1. MoSi2 [I4/mmm], C11b structure, in tension along [110], other stresses relaxed: r2SCAN (remark: past the first instability in r2SCAN) transverse strain perpendicular to the loading direction and to [001] at 12.5% tensile strain -1.1 %, transverse strain perpendicular to the loading direction and to [001] at 15% tensile strain -1.4 %, transverse strain perpendicular to the loading direction and to [001] at 17.5% tensile strain -1.6 %, transverse strain perpendicular to the loading direction and to [001] at 20% tensile strain -1.9 %, transverse strain perpendicular to the loading direction and to [001] at 22.5% tensile strain -2.0 %, transverse strain perpendicular to the loading direction and to [001] at 25% tensile strain -2.4 %
2. cubic Ru [Fm-3m], under [111] uniaxial tensile stress: r2SCAN transverse strain perpendicular to the loading direction and to [1-10] at 1% tensile strain -0.2 %, transverse strain perpendicular to the loading direction and to [1-10] at 2.5% tensile strain -0.4 %
3. AlN [P6_3mc], ordered Zn-for-Al substitution (1 per 8 Al sites), wurtzite phase, neutral Al7ZnN8 cell with P3m1 symmetry, under uniaxial tensile stress in the [0001] direction: r2SCAN transverse strain along [2-1-10] at 1% tensile strain -0.3 %, transverse strain along [2-1-10] at 2.5% tensile strain -0.5 %, transverse strain along [2-1-10] at 5% tensile strain -0.9 %, transverse strain along [2-1-10] at 7.5% tensile strain -1.2 %, transverse strain along [2-1-10] at 10% tensile strain -1.4 %, transverse strain along [2-1-10] at 12.5% tensile strain -1.5 %
4. GaN [P6_3mc], ordered Sc-for-Ga substitution (1 per 6 Ga sites), wurtzite phase, neutral Ga5ScN6 cell with P31m symmetry, under uniaxial tensile stress in the [0001] direction: r2SCAN transverse strain perpendicular to the loading direction and to [2-1-10] at 13.9% tensile strain -2.1 %, transverse strain perpendicular to the loading direction and to [2-1-10] at 14.5% tensile strain -2.1 %, transverse strain perpendicular to the loading direction and to [2-1-10] at 15% tensile strain -2.1 %, transverse strain perpendicular to the loading direction and to [2-1-10] at 15.3% tensile strain -2.1 %, transverse strain perpendicular to the loading direction and to [2-1-10] at 15.6% tensile strain -2.1 %, transverse strain perpendicular to the loading direction and to [2-1-10] at 16.2% tensile strain -1.9 %
5. cubic Ta [Im-3m], uniaxial tension along [100] superimposed on a constant hydrostatic pressure of 4 GPa, other stress components relaxed, stress and strain relative to the hydrostatic state: r2SCAN transverse strain along [010] at 15% tensile strain -5.0 %, transverse strain along [010] at 16.5% tensile strain -5.4 %, transverse strain along [010] at 17.5% tensile strain -5.8 %, transverse strain along [010] at 18.1% tensile strain -6.0 %, transverse strain along [010] at 18.8% tensile strain -6.2 %, transverse strain along [010] at 20% tensile strain -6.7 %
6. Al [Fm-3m], under a constant hydrostatic pressure of 4 GPa, in tension along [100], other stresses relaxed, stress and strain counted from the hydrostatic state: r2SCAN (remark: past the first instability in r2SCAN) transverse strain along [010] at 20% tensile strain -3.7 %, transverse strain along [010] at 22.5% tensile strain -3.9 %, transverse strain along [010] at 25% tensile strain -4.1 %, transverse strain along [010] at 27.5% tensile strain -4.3 %, transverse strain along [010] at 30% tensile strain -4.5 %, transverse strain along [010] at 32.5% tensile strain -4.7 %
7. Si [Fd-3m], ordered Ge-for-Si substitution (1 per 2 Si sites), neutral SiGe supercell, space group F-43m, uniaxial tension along [111], all other stress components relaxed: r2SCAN transverse strain along [1-10] at 15% tensile strain -1.2 %, transverse strain along [1-10] at 17.5% tensile strain -1.3 %, transverse strain along [1-10] at 20% tensile strain -1.4 %, transverse strain along [1-10] at 22.5% tensile strain -1.5 %
8. Ir [Fm-3m], in compression along [110], other stresses relaxed: r2SCAN (remark: past the first instability in r2SCAN) strain perpendicular to both the compression axis and [001] at 19% axial shortening 2.5 %, strain perpendicular to both the compression axis and [001] at 20% axial shortening 2.5 %, strain perpendicular to both the compression axis and [001] at 22% axial shortening 3.0 %
9. LiTaO3 [R3c], LiNbO3-type structure, in tension along [10-11], other stresses relaxed: r2SCAN transverse strain along [-12-10] at 1% tensile strain -0.3 %, transverse strain along [-12-10] at 2.5% tensile strain -0.7 %, transverse strain along [-12-10] at 5% tensile strain -1.2 %, transverse strain along [-12-10] at 7.5% tensile strain -1.5 %, transverse strain along [-12-10] at 8.8% tensile strain -1.6 %, transverse strain along [-12-10] at 10% tensile strain -1.7 %
10. cubic AlNi [Pm-3m], uniaxial tension along [100] superimposed on a constant hydrostatic pressure of 8 GPa, other stress components relaxed, stress and strain relative to the hydrostatic state: r2SCAN transverse strain along [010] at 1% tensile strain -0.4 %, transverse strain along [010] at 2.5% tensile strain -1.0 %, transverse strain along [010] at 5% tensile strain -1.9 %, transverse strain along [010] at 7.5% tensile strain -2.9 %, transverse strain along [010] at 10% tensile strain -3.8 %, transverse strain along [010] at 12.5% tensile strain -4.7 %
11. C [Fd-3m], under a constant hydrostatic pressure of 4 GPa, in tension along [100], other stresses relaxed, stress and strain counted from the hydrostatic state: r2SCAN transverse strain perpendicular to the loading direction and to [010] at 1% tensile strain -0.1 %, transverse strain perpendicular to the loading direction and to [010] at 2.5% tensile strain -0.2 %, transverse strain perpendicular to the loading direction and to [010] at 5% tensile strain -0.4 %, transverse strain perpendicular to the loading direction and to [010] at 7.5% tensile strain -0.5 %, transverse strain perpendicular to the loading direction and to [010] at 10% tensile strain -0.6 %, transverse strain perpendicular to the loading direction and to [010] at 12.5% tensile strain -0.5 %
12. TiN [Fm-3m], in compression along [100], other stresses relaxed: r2SCAN (remark: past the first instability in r2SCAN) strain perpendicular to both the compression axis and [010] at 26% axial shortening 9.1 %, strain perpendicular to both the compression axis and [010] at 28% axial shortening 11.2 %, strain perpendicular to both the compression axis and [010] at 30% axial shortening 14.5 %
13. cubic InP [F-43m], uniaxial tension along [100] superimposed on a constant hydrostatic pressure of 8 GPa, other stress components relaxed, stress and strain relative to the hydrostatic state: r2SCAN transverse strain along [010] at 15% tensile strain -5.2 %, transverse strain along [010] at 17.5% tensile strain -5.9 %
14. cubic Rh [Fm-3m], under [210] uniaxial tensile stress: r2SCAN transverse strain perpendicular to the loading direction and to [001] at 11.2% tensile strain -1.3 %, transverse strain perpendicular to the loading direction and to [001] at 12.5% tensile strain -1.3 %
15. tetragonal In [I4/mmm], body-centred tetragonal structure, in tension along [001], other stresses relaxed: r2SCAN (remark: in r2SCAN the structure is unstable, or nearly so, even before it's strained) transverse strain along [100] at 1% tensile strain -0.4 %, transverse strain along [100] at 2.5% tensile strain -1.0 %, transverse strain along [100] at 5% tensile strain -1.9 %, transverse strain along [100] at 7.5% tensile strain -2.7 %, transverse strain along [100] at 10% tensile strain -3.4 %, transverse strain along [100] at 12.5% tensile strain -4.0 %
16. hexagonal Si3N4 [P6_3/m], β-Si3N4 structure, uniaxial tensile stress along [0001]: r2SCAN transverse strain perpendicular to the loading direction and to [2-1-10] at 15% tensile strain -2.9 %, transverse strain perpendicular to the loading direction and to [2-1-10] at 17.5% tensile strain -3.5 %, transverse strain perpendicular to the loading direction and to [2-1-10] at 20% tensile strain -4.2 %, transverse strain perpendicular to the loading direction and to [2-1-10] at 22.5% tensile strain -5.0 %, transverse strain perpendicular to the loading direction and to [2-1-10] at 25% tensile strain -6.0 %, transverse strain perpendicular to the loading direction and to [2-1-10] at 26.2% tensile strain -6.8 %